Relaxed structures from a DFT study of Re on Si's site at the Frank partial of interstitial type in Si (Fd-3m)

They can include metastable forms and reference structures, such as a clean host or a free molecule. Learned potentials proposed many of the starting structures, and made any amorphous part.

The defect in the dipole's cell (ReSi623, net moment 1 μB), relaxed in r2SCAN:
624
Lattice="20.0514 -20.3168 -0.0005 20.2121 20.3168 -0.0013 0 0 15.3992" pbc="T T T"
Si 25.359 -12.383 0.02
Si 18.643 -9.776 0.023
Si 14.116 -9.17 0.013
Si 20.895 -9.015 0.038
Si 14.135 -6.777 0.048
Si 25.564 6.782 0.029
Si 18.793 9.029 0.033
Si 25.581 9.175 -0.002
Si 21.044 9.772 0.014
Si 14.334 12.411 0.015
Si 25.38 -10.036 0.052
Si 27.665 -9.497 0.089
Si 27.67 -7.106 0.096
Si 20.931 -6.659 0.071
Si 29.93 -6.505 0.098
Si 23.214 -5.96 0.084
Si 16.37 -5.902 0.068
Si 29.953 -4.084 0.118
Si 23.273 -3.581 0.112
Si 16.385 -3.521 0.114
Si 25.573 -2.866 0.125
Si 11.8 -2.816 0.123
Si 18.665 -2.739 0.117
Si 21.04 2.752 0.111
Si 27.913 2.853 0.11
Si 23.32 3.53 0.095
Si 16.449 3.607 0.13
Si 23.329 5.91 0.054
Si 16.492 5.984 0.091
Si 9.774 6.567 0.127
Si 18.77 6.676 0.069
Si 12.038 7.152 0.11
Si 12.036 9.537 0.089
Si 14.32 10.066 0.052
Si 25.661 -0.45 0.192
Si 18.72 -0.366 0.178
Si 20.999 0.378 0.167
Si 14.163 2.896 0.162
Si 9.754 4.169 0.176
Si 27.974 0.369 0.301
Si 14.174 0.473 0.275
Si 11.912 -0.295 0.428
Si 8.3 -1.341 1.484
Si 6.012 -1.138 1.61
Si 31.538 1.477 1.605
Si 33.789 -1.108 1.718
Si 5.946 1.124 1.667
Si 22.079 18.349 1.744
Si 19.759 -19.149 1.788
Si 6.387 -4.771 1.846
Si 8.506 -3.639 1.847
Si 35.892 -1.941 1.779
Si 33.807 1.156 1.799
Si 3.835 1.955 1.754
Si 37.831 1.985 1.799
Si 33.33 4.768 1.847
Si 22.127 16.008 1.841
Si 19.928 19.155 1.763
Si 24.113 -16.062 1.882
Si 17.536 -15.998 1.852
Si 19.736 -15.206 1.865
Si 13.102 -13.222 1.879
Si 26.44 -13.247 1.944
Si 19.751 -12.876 1.909
Si 15.271 -12.236 1.902
Si 21.986 -12.144 1.925
Si 15.279 -9.879 1.932
Si 10.811 -9.581 1.902
Si 10.858 -7.201 1.895
Si 33.346 -4.719 1.905
Si 35.641 -4.236 1.886
Si 31.197 3.733 1.883
Si 6.358 4.742 1.904
Si 28.843 7.207 1.886
Si 22.194 9.031 1.941
Si 28.89 9.587 1.892
Si 17.677 9.839 1.949
Si 24.423 9.886 1.921
Si 17.694 12.181 1.905
Si 24.431 12.244 1.888
Si 19.937 12.885 1.898
Si 26.616 13.219 1.87
Si 13.255 13.271 1.94
Si 19.933 15.214 1.86
Si 28.74 -10.428 2.018
Si 22.012 -9.808 1.96
Si 24.288 -9.175 1.978
Si 17.505 -9.02 1.951
Si 31.001 -7.466 2.012
Si 24.316 -6.81 2.007
Si 17.525 -6.657 1.986
Si 26.596 -6.186 2.026
Si 12.979 -6.036 1.976
Si 19.789 -5.879 1.998
Si 12.969 -3.598 2.037
Si 19.827 -3.514 2.033
Si 22.121 -2.782 2.039
Si 15.229 -2.738 2.046
Si 24.479 2.753 2.025
Si 19.883 3.533 2.032
Si 26.729 3.621 2.017
Si 19.913 5.897 1.995
Si 26.719 6.053 1.962
Si 13.104 6.213 2.038
Si 22.177 6.669 1.975
Si 15.385 6.832 2.013
Si 8.692 7.506 2.035
Si 15.406 9.197 1.978
Si 10.953 10.464 2.013
Si 26.644 -3.777 2.05
Si 28.921 -3.12 2.093
Si 22.179 -0.405 2.075
Si 17.574 0.423 2.109
Si 24.472 0.355 2.097
Si 17.595 2.8 2.056
Si 10.787 3.158 2.136
Si 13.066 3.804 2.077
Si 15.307 -0.341 2.17
Si 28.873 -0.676 2.349
Si 10.871 0.719 2.43
Si 8.818 -0.067 3.347
Si 30.898 0.078 3.325
Si 5.032 -1.929 3.557
Si 32.549 -1.596 3.603
Si 7.138 1.595 3.593
Si 20.765 -18.346 3.719
Si 2.876 -1.161 3.661
Si 36.872 -1.149 3.711
Si 2.85 1.153 3.688
Si 36.867 1.16 3.724
Si 34.734 1.946 3.729
Si 18.951 18.347 3.709
Si 20.816 -16.004 3.79
Si 23.035 -15.265 3.807
Si 16.467 -15.225 3.794
Si 23.073 -12.951 3.848
Si 16.432 -12.906 3.828
Si 18.644 -12.1 3.84
Si 11.959 -10.25 3.824
Si 9.711 -6.552 3.813
Si 5.183 -4.219 3.762
Si 9.728 -4.159 3.796
Si 32.25 -3.878 3.825
Si 7.437 3.881 3.827
Si 29.948 4.188 3.813
Si 34.517 4.231 3.788
Si 29.979 6.569 3.814
Si 32.128 7.7 3.807
Si 27.742 10.243 3.82
Si 21.048 12.112 3.826
Si 27.785 12.608 3.801
Si 23.262 12.919 3.809
Si 16.615 12.961 3.843
Si 23.225 15.241 3.771
Si 16.649 15.272 3.811
Si 18.867 16.007 3.788
Si 25.353 -12.392 3.87
Si 25.37 -10.048 3.902
Si 18.65 -9.76 3.874
Si 27.654 -9.516 3.94
Si 14.118 -9.175 3.86
Si 20.898 -9.01 3.889
Si 27.653 -7.134 3.948
Si 14.136 -6.781 3.895
Si 20.925 -6.658 3.921
Si 23.204 -5.968 3.935
Si 16.371 -5.904 3.915
Si 23.314 3.53 3.944
Si 23.327 5.912 3.904
Si 16.491 5.985 3.941
Si 18.769 6.679 3.916
Si 25.56 6.79 3.884
Si 18.792 9.032 3.878
Si 25.578 9.181 3.852
Si 12.033 9.533 3.936
Si 21.044 9.772 3.863
Si 14.319 10.061 3.901
Si 14.336 12.404 3.865
Si 29.915 -6.549 3.955
Si 29.935 -4.153 3.987
Si 23.251 -3.591 3.965
Si 16.387 -3.522 3.961
Si 25.538 -2.882 3.983
Si 11.8 -2.818 3.974
Si 18.667 -2.739 3.962
Si 18.727 -0.366 4.016
Si 21.011 0.379 3.997
Si 21.037 2.753 3.959
Si 27.891 2.834 3.95
Si 14.162 2.896 4.01
Si 16.449 3.607 3.978
Si 9.751 4.166 4.026
Si 9.772 6.565 3.975
Si 12.036 7.149 3.958
Si 25.54 -0.459 4.078
Si 14.174 0.472 4.122
Si 27.799 0.315 4.199
Si 11.913 -0.297 4.276
Si 8.294 -1.341 5.333
Si 31.402 1.357 5.302
Si 6.005 -1.138 5.463
Si 33.74 -1.121 5.537
Si 5.94 1.123 5.53
Si 19.766 -19.151 5.65
Si 35.849 -1.951 5.62
Si 33.678 1.139 5.566
Si 3.826 1.951 5.625
Si 22.097 18.347 5.604
Si 19.953 19.156 5.631
Si 24.101 -16.065 5.733
Si 17.558 -15.994 5.717
Si 19.751 -15.206 5.727
Si 13.079 -13.217 5.74
Si 10.862 -7.213 5.748
Si 6.384 -4.771 5.699
Si 35.624 -4.249 5.73
Si 8.503 -3.639 5.697
Si 37.84 1.984 5.653
Si 31.185 3.646 5.696
Si 33.302 4.776 5.718
Si 28.834 7.215 5.748
Si 28.886 9.59 5.749
Si 24.428 12.248 5.74
Si 26.614 13.219 5.722
Si 19.942 15.212 5.715
Si 22.136 16.005 5.695
Si 26.434 -13.253 5.795
Si 19.751 -12.876 5.763
Si 15.261 -12.238 5.756
Si 21.985 -12.147 5.777
Si 15.271 -9.881 5.786
Si 22.006 -9.812 5.812
Si 10.818 -9.598 5.756
Si 24.281 -9.185 5.829
Si 17.499 -9.024 5.802
Si 17.518 -6.662 5.838
Si 12.981 -6.043 5.826
Si 19.78 -5.885 5.85
Si 33.328 -4.737 5.753
Si 6.349 4.738 5.754
Si 19.91 5.902 5.846
Si 26.714 6.048 5.812
Si 22.174 6.671 5.825
Si 22.191 9.033 5.792
Si 15.406 9.197 5.83
Si 17.682 9.823 5.807
Si 24.42 9.891 5.773
Si 17.705 12.157 5.772
Si 19.94 12.882 5.751
Si 13.249 13.256 5.79
Si 28.734 -10.441 5.869
Si 30.996 -7.493 5.866
Si 24.303 -6.822 5.857
Si 26.582 -6.205 5.876
Si 26.618 -3.799 5.9
Si 12.97 -3.603 5.887
Si 19.813 -3.521 5.885
Si 28.895 -3.155 5.941
Si 22.099 -2.789 5.892
Si 15.231 -2.741 5.895
Si 22.123 -0.411 5.938
Si 24.461 2.749 5.877
Si 17.593 2.8 5.904
Si 19.878 3.535 5.88
Si 26.718 3.61 5.864
Si 13.068 3.804 5.926
Si 13.104 6.213 5.888
Si 15.384 6.832 5.864
Si 8.688 7.497 5.886
Si 10.95 10.445 5.865
Si 15.309 -0.343 6.015
Si 17.578 0.421 5.952
Si 24.385 0.351 5.97
Si 10.789 3.158 5.985
Si 28.808 -0.716 6.2
Si 10.877 0.718 6.277
Si 30.848 0.067 7.129
Si 8.828 -0.07 7.193
Si 5.034 -1.928 7.414
Si 32.515 -1.601 7.434
Si 7.155 1.595 7.44
Si 2.878 -1.159 7.525
Si 36.845 -1.147 7.543
Si 36.798 1.163 7.544
Si 34.643 1.924 7.516
Si 20.726 -18.351 7.6
Si 16.452 -15.238 7.646
Si 5.181 -4.218 7.616
Si 9.73 -4.159 7.643
Si 2.821 1.153 7.557
Si 29.951 4.152 7.638
Si 34.499 4.213 7.641
Si 23.223 15.242 7.629
Si 18.862 16.01 7.633
Si 18.93 18.352 7.554
Si 20.812 -16.008 7.655
Si 23.032 -15.27 7.665
Si 23.068 -12.956 7.701
Si 16.422 -12.917 7.678
Si 25.348 -12.398 7.722
Si 18.635 -12.109 7.691
Si 11.961 -10.262 7.689
Si 18.643 -9.768 7.725
Si 14.116 -9.181 7.718
Si 20.89 -9.018 7.74
Si 9.711 -6.552 7.66
Si 32.235 -3.884 7.67
Si 7.439 3.882 7.674
Si 29.984 6.542 7.658
Si 25.557 6.79 7.733
Si 32.128 7.682 7.68
Si 18.792 9.032 7.741
Si 25.577 9.181 7.7
Si 21.044 9.772 7.716
Si 27.741 10.244 7.676
Si 21.048 12.112 7.681
Si 14.334 12.408 7.72
Si 27.785 12.608 7.653
Si 23.261 12.92 7.664
Si 16.613 12.964 7.694
Si 16.647 15.275 7.655
Si 25.364 -10.055 7.753
Si 27.649 -9.526 7.79
Si 27.644 -7.147 7.798
Si 14.135 -6.785 7.75
Si 20.916 -6.667 7.772
Si 29.909 -6.568 7.802
Si 23.193 -5.979 7.786
Si 16.368 -5.907 7.769
Si 29.92 -4.179 7.83
Si 23.233 -3.603 7.816
Si 16.383 -3.525 7.814
Si 25.516 -2.9 7.832
Si 11.802 -2.818 7.822
Si 18.661 -2.742 7.817
Si 21.027 2.753 7.808
Si 27.877 2.819 7.795
Si 23.303 3.533 7.793
Si 16.451 3.606 7.829
Si 23.323 5.914 7.754
Si 16.492 5.984 7.792
Si 9.773 6.565 7.827
Si 18.769 6.678 7.773
Si 12.037 7.148 7.81
Si 12.035 9.531 7.79
Si 14.319 10.064 7.754
Si 25.488 -0.476 7.919
Si 18.707 -0.368 7.873
Si 20.978 0.379 7.858
Si 14.164 2.896 7.86
Si 9.753 4.167 7.875
Si 27.733 0.291 8.027
Si 14.18 0.473 7.972
Si 11.918 -0.296 8.125
Si 31.358 1.328 9.104
Si 8.307 -1.342 9.182
Si 6.019 -1.138 9.312
Si 33.717 -1.122 9.36
Si 5.958 1.123 9.372
Si 33.633 1.134 9.41
Si 19.67 -19.148 9.517
Si 6.388 -4.771 9.548
Si 8.507 -3.64 9.545
Si 35.837 -1.93 9.467
Si 3.849 1.955 9.463
Si 37.707 1.964 9.523
Si 31.162 3.608 9.539
Si 22.122 16.011 9.548
Si 22.074 18.353 9.456
Si 19.921 19.158 9.484
Si 24.114 -16.061 9.583
Si 17.521 -16.014 9.575
Si 19.724 -15.219 9.584
Si 26.439 -13.249 9.646
Si 19.736 -12.889 9.615
Si 15.253 -12.26 9.611
Si 21.972 -12.158 9.629
Si 15.269 -9.896 9.641
Si 10.813 -9.589 9.606
Si 10.86 -7.207 9.597
Si 33.336 -4.712 9.601
Si 35.63 -4.231 9.569
Si 6.359 4.742 9.605
Si 33.296 4.703 9.597
Si 33.298 7.047 9.609
Si 28.844 7.195 9.596
Si 22.193 9.031 9.643
Si 28.891 9.577 9.598
Si 24.421 9.887 9.624
Si 17.693 12.183 9.637
Si 24.431 12.244 9.591
Si 19.935 12.887 9.603
Si 26.615 13.22 9.572
Si 13.25 13.277 9.642
Si 19.928 15.217 9.568
Si 28.739 -10.433 9.721
Si 21.996 -9.824 9.663
Si 24.271 -9.198 9.68
Si 17.495 -9.032 9.655
Si 31.001 -7.483 9.718
Si 24.289 -6.839 9.708
Si 17.516 -6.668 9.691
Si 26.564 -6.229 9.726
Si 12.979 -6.038 9.677
Si 19.778 -5.889 9.703
Si 26.585 -3.836 9.748
Si 12.97 -3.6 9.737
Si 19.812 -3.524 9.738
Si 22.099 -2.791 9.748
Si 15.23 -2.739 9.747
Si 24.453 2.748 9.72
Si 19.881 3.532 9.736
Si 26.708 3.613 9.704
Si 19.912 5.897 9.698
Si 26.714 6.047 9.657
Si 13.105 6.213 9.74
Si 22.175 6.669 9.679
Si 15.386 6.833 9.714
Si 8.692 7.503 9.737
Si 15.406 9.198 9.681
Si 17.677 9.841 9.666
Si 10.954 10.454 9.718
Si 28.851 -3.21 9.774
Si 22.109 -0.412 9.79
Si 17.575 0.422 9.812
Si 24.366 0.353 9.816
Si 17.594 2.799 9.757
Si 10.79 3.159 9.835
Si 13.069 3.804 9.777
Si 15.308 -0.342 9.871
Si 28.696 -0.799 9.977
Si 10.879 0.719 10.127
Si 30.765 -0.145 10.774
Si 8.83 -0.07 11.044
Si 5.038 -1.929 11.256
Si 32.578 -1.538 11.334
Si 7.157 1.595 11.291
Si 20.751 -18.348 11.407
Si 2.884 -1.16 11.363
Si 36.826 -1.138 11.405
Si 2.84 1.152 11.381
Si 36.623 1.158 11.431
Si 18.911 18.351 11.413
Si 20.824 -16.006 11.494
Si 16.397 -15.309 11.517
Si 23.041 -15.263 11.51
Si 16.394 -12.968 11.534
Si 23.075 -12.949 11.549
Si 18.613 -12.136 11.543
Si 11.96 -10.252 11.532
Si 9.71 -6.549 11.51
Si 5.182 -4.219 11.463
Si 9.73 -4.157 11.494
Si 32.282 -3.829 11.528
Si 7.443 3.883 11.526
Si 29.941 4.128 11.48
Si 34.436 4.053 11.549
Si 29.994 6.528 11.513
Si 32.121 7.696 11.52
Si 27.742 10.241 11.52
Si 21.049 12.112 11.528
Si 27.786 12.606 11.5
Si 23.262 12.92 11.511
Si 23.225 15.241 11.473
Si 16.611 15.341 11.537
Si 18.847 16.014 11.49
Si 25.356 -12.387 11.572
Si 25.375 -10.042 11.603
Si 18.633 -9.787 11.576
Si 27.661 -9.506 11.643
Si 14.115 -9.173 11.565
Si 20.885 -9.026 11.591
Si 27.665 -7.119 11.649
Si 14.135 -6.78 11.598
Si 20.916 -6.672 11.625
Si 23.195 -5.978 11.637
Si 16.369 -5.903 11.618
Si 34.351 1.703 11.558
Si 27.876 2.809 11.621
Si 23.315 3.529 11.649
Si 23.327 5.91 11.606
Si 16.492 5.984 11.642
Si 18.77 6.676 11.621
Si 25.562 6.783 11.583
Si 18.793 9.029 11.586
Si 25.58 9.176 11.551
Si 12.036 9.536 11.641
Si 21.044 9.772 11.565
Si 14.32 10.068 11.602
Si 14.332 12.413 11.567
Si 16.599 13.011 11.562
Si 29.93 -6.529 11.652
Si 29.963 -4.123 11.675
Si 23.242 -3.603 11.671
Si 16.384 -3.522 11.665
Si 25.527 -2.891 11.682
Si 11.801 -2.816 11.672
Si 18.663 -2.74 11.669
Si 18.717 -0.367 11.731
Si 20.994 0.378 11.723
Si 21.036 2.751 11.664
Si 14.163 2.896 11.711
Si 16.45 3.606 11.68
Si 9.756 4.169 11.726
Si 9.775 6.568 11.677
Si 12.039 7.152 11.661
Si 25.484 -0.474 11.754
Si 27.721 0.318 11.835
Si 14.177 0.473 11.824
Si 11.916 -0.296 11.977
Si 30.795 1.159 12.708
Si 8.302 -1.342 13.032
Si 6.013 -1.138 13.16
Si 33.606 -0.538 13.212
Si 5.951 1.124 13.219
Si 19.727 -19.151 13.316
Si 35.653 -1.723 13.31
Si 3.839 1.955 13.306
Si 37.78 1.954 13.297
Si 22.091 18.347 13.296
Si 19.946 19.157 13.316
Si 24.113 -16.062 13.431
Si 17.559 -16.025 13.41
Si 19.749 -15.211 13.424
Si 10.86 -7.204 13.444
Si 6.386 -4.771 13.396
Si 33.323 -4.721 13.448
Si 35.563 -4.079 13.428
Si 8.505 -3.639 13.395
Si 31.156 3.609 13.394
Si 33.238 4.792 13.415
Si 28.841 7.201 13.436
Si 28.891 9.581 13.443
Si 24.43 12.245 13.438
Si 19.937 12.885 13.448
Si 26.615 13.219 13.42
Si 19.934 15.214 13.41
Si 22.129 16.006 13.393
Si 13.092 -13.192 13.45
Si 26.441 -13.248 13.495
Si 19.75 -12.88 13.46
Si 15.266 -12.228 13.457
Si 21.987 -12.14 13.476
Si 15.278 -9.872 13.486
Si 22.019 -9.801 13.511
Si 10.811 -9.585 13.45
Si 24.299 -9.159 13.529
Si 17.502 -9.02 13.503
Si 17.523 -6.658 13.539
Si 12.979 -6.036 13.525
Re 32.967 1.878 13.538
Si 6.358 4.742 13.454
Si 19.913 5.897 13.547
Si 26.723 6.037 13.506
Si 22.177 6.669 13.527
Si 22.193 9.031 13.491
Si 15.406 9.198 13.529
Si 17.679 9.833 13.506
Si 24.422 9.887 13.472
Si 17.697 12.172 13.469
Si 13.252 13.27 13.49
Si 28.741 -10.43 13.57
Si 31 -7.471 13.567
Si 24.337 -6.787 13.556
Si 26.628 -6.144 13.572
Si 19.783 -5.882 13.552
Si 26.704 -3.712 13.592
Si 12.97 -3.598 13.587
Si 19.819 -3.518 13.588
Si 29.01 -3 13.602
Si 22.108 -2.786 13.598
Si 15.23 -2.738 13.596
Si 24.48 2.746 13.577
Si 17.595 2.8 13.607
Si 19.882 3.532 13.585
Si 26.741 3.598 13.558
Si 13.068 3.804 13.627
Si 13.105 6.213 13.589
Si 15.385 6.833 13.563
Si 8.693 7.505 13.586
Si 10.953 10.461 13.567
Si 22.147 -0.41 13.653
Si 29.087 -0.428 13.732
Si 15.307 -0.341 13.722
Si 24.423 0.349 13.687
Si 17.575 0.422 13.663
Si 10.79 3.159 13.685
Si 10.875 0.719 13.977
Si 8.826 -0.07 14.894
Si 31.554 0.421 14.914
Si 5.035 -1.929 15.107
Si 32.688 -1.594 15.132
Si 7.151 1.595 15.138
Si 20.742 -18.346 15.249
Si 2.88 -1.159 15.212
Si 36.844 -1.148 15.221
Si 2.832 1.154 15.227
Si 34.687 1.746 15.189
Si 18.927 18.343 15.232
Si 20.826 -16.004 15.343
Si 16.408 -15.296 15.314
Si 5.182 -4.219 15.312
Si 9.729 -4.156 15.343
Si 36.873 1.154 15.258
Si 34.449 4.066 15.297
Si 29.99 6.544 15.349
Si 27.786 12.607 15.348
Si 23.225 15.24 15.322
Si 16.617 15.335 15.321
Si 18.855 16.008 15.329
Si 23.044 -15.262 15.359
Si 16.408 -12.956 15.371
Si 23.078 -12.946 15.397
Si 18.626 -12.126 15.387
Si 11.956 -10.241 15.378
Si 9.709 -6.548 15.359
Si 32.273 -3.855 15.373
Si 7.441 3.882 15.375
Si 29.966 4.157 15.357
Si 32.119 7.711 15.369
Si 27.742 10.242 15.367
Si 21.049 12.112 15.376
Si 23.263 12.919 15.36
Si 16.601 13.007 15.373
